{"formula": "Ba2MnCrP4O14", "sg": "P1, triclinic", "xc": "DFT (PBEsol)", "highest spin magnetic moment among all atomic sites [μ_B]": 4.026, "alloy formation enthalpy from the P-1 parent compounds BaCrP2O7 and BaMnP2O7 [meV per atom]": 2.383}
{"formula": "CaNiAgGe", "sg": "P4/nmm, tetragonal", "case": "Si_Ge, 1 out of 8", "xc": "PBEsol+DMFT", "largest persistent d-electron local moment in the paramagnet [μ_B]": 0.063, "largest instantaneous d-shell moment m_inst [μ_B]": 0.979}
{"formula": "Pb3SnS4 (0 1 0) surface", "sg": "P2_1/m, monoclinic", "case": "thickness t = 6.2 Å", "xc": "DFT-LDA", "electron affinity χ [eV]": 4.0}
{"formula": "YLuCu4O8", "sg": "I-4, tetragonal", "xc": "DFT (PBEsol)", "density of states within about 0.4 eV of the Fermi energy [states/eV per atom]": 0.399, "near-E_F spin polarization [%]": 25.70, "highest spin magnetic moment among all atomic sites [μ_B]": 0.228, "alloy formation enthalpy from the I41/a parent compounds LuCu2O4 and YCu2O4 [meV per atom]": 0.196}
{"formula": "RuAl6", "sg": "Cmcm, orthorhombic", "case": "Fe_Ru, 1 out of 4", "xc": "optB88-vdW", "density of states within about 0.4 eV of the Fermi energy [states/eV per atom]": 0.293}
{"formula": "Hf2VN3 (10-10) surface", "sg": "P-3m1, trigonal", "case": "thickness t = 10.8 Å", "xc": "HSE12+SOC", "remark": "doubtful", "ionisation energy [eV]": 3.7}
{"formula": "EuCuOSe", "sg": "P4/nmm", "case": "Ce substituting for Eu, 1 in 8", "xc": "SevenNet-0 (machine-learned potential)", "substitution energy E_sub [eV]": -2.4}
{"formula": "Bi3AsTe3", "sg": "P21/m", "case": "(010) surface, 6.5 Å film", "xc": "HSE06 hybrid DFT", "remark": "doubtful: it includes the strain energy of another functional's geometry", "γ_surf [J/m2]": 0.3}